When lutetium niobate (#141) is calculated with N12, the theoretical lowest direct bandgap is 4.196 eV.
When CrTlF6 (R-3) (on the lattice of MoTlF6) is calculated with r2SCAN, the largest atomic spin magnetic moment is 2.603 Bohr magnetons.
When U2NBiSe2 (#115) is calculated with SOGGA (remark: doubtful: it includes the strain energy of another functional's geometry), the ΔEf is -0.26 eV atom⁻¹.
We ran PBEsol on ZrRuFeSn (P-43m) and found that its ΔEf is -0.43 eV atom⁻¹.
We ran r2SCAN on MgHg4S2Se3 (#160) (-1.5% biaxial strain parallel to (0001)) and found that its lattice parameter a is 4.203 angstrom, its unit-cell edge length c is 53.03 angstrom, its D_calc is 6.924 g/cm3, its nearest-neighbor distance averaged over all atoms is 2.576 angstrom, its minimum first-shell distance around S is 2.510 angstrom and its maximum distance from S to its first-shell neighbors is 2.575 angstrom.
When V4AgAuS8 (#8) (pressurized to 4.5 GPa) is calculated with rev-vdW-DF2, the D(E) averaged from about 0.4 eV below to about 0.4 eV above EF is 0.576 states/eV per atom.
When YRhP (I41md) is calculated with PET-OMat-S (machine-learned potential), the B0 is 136 GPa.
We ran rev-vdW-DF2 on SnPbC2 (P3m1) and found that its theoretical energy gap is 0.00 eV.
When CdAc2O4 (I4/mmm) is calculated with sX-LDA, the theoretical energy gap is 1.81 eV.
When Ca2PbBiO6 (#146) (-1% biaxial strain parallel to (10-10)) is calculated with r2SCAN, the volume per atom is 14.5 Å^3/atom.
When MgGe2 (#191) is calculated with MS-B86bl, the D(E) averaged from about 0.2 eV below to about 0.2 eV above EF is 0.393 states/eV per atom, the mean magnitude of the group velocity on the Fermi surface is 11.62 10⁵ m/s and the energy difference ΔE with respect to the R-3m phase is 57.81 meV/atom.
When GaNbO4 (P1) (P1 order with 62% unlike pairs) is calculated with r2SCAN, the theoretical energy gap is 2.48 eV.
We ran TASK on Cu4ZnCdAl2Te8 (#38) and found that its theoretical energy gap is 0.00 eV.
When Y3MoO6 (#148) is calculated with PBEsol (remark: doubtful: a missing or small moment may come from starting with too little spin, or none), the ΔEf is -3.08 eV atom⁻¹.
When EuPdRuGe2 (#119) is calculated with r2SCAN, the ΔEf is -0.72 eV atom⁻¹.
We ran r2SCAN on AuSnAs (#5) (remark: doubtful: the gap is so narrow that the bands may be crossed or inverted) and found that its theoretical energy gap is 0.10 eV.